Simulation summary

| Crystal | Space group | Case | Method | Remark | Strain-induced shift in formation energy under +2% in-plane biaxial strain on (001), charge state q = 0 [meV] |
|---|---|---|---|---|---|
| α-quartz silicon dioxide | P3_221 | pair made of a fluorine atom occupying an oxygen lattice site and a magnesium atom occupying a silicon lattice site, lowest-energy configuration for each charge state | HSE06 | the supercell may bias an open shell's anisotropy; it may have changed its form; not checked against measurements | -197 |
| 4H-silicon carbide | - | pair made of a silicon-on-carbon antisite and an oxygen interstitial, lowest-energy configuration for each charge state | HSE06 | it may have changed its form; not checked against measurements | -1293 |